First-principles data

At the r2SCAN meta-GGA level, Ta₂O₅ (tantalum pentoxide) [Pmmn] shows a tantalum electric field gradient (Vzz) of -38.8 ×10²¹ V/m², a ηQ(Ta) of 0.12, a Ta NQCC (absolute value) of 2971 MHz and a highest nuclear quadrupole resonance frequency of tantalum of 636 MHz.
At the r2SCAN meta-GGA level, 119Sn Mössbauer spectroscopy of YAlSn₂ [P4/mmm] shows an isomer shift (IS) at the Sn site relative to CaSnO₃ or SnO₂ of 2.32 mm/s, a QS(Sn) of -1.43 mm/s, a tin electric field gradient (Vzz) of 16.7 ×10²¹ V/m² and a ηQ(Sn) of 0.46.
According to r2SCAN meta-GGA, TaNbO₅ [Cc] has a me* at 2° from the (100) plane normal of 0.49 m₀, an electron effective mass along b of 1.7 m₀ and an electron effective mass along a direction 2° from [001] of 4.2 m₀.
According to r2SCAN+rVV10, Cr2IrTe6 [C2/m] has a size of the spin moment per chromium atom with spin-orbit interaction included of 3.06 μB and a size of the spin moment per tellurium atom with spin-orbit interaction included of 0.12 μB.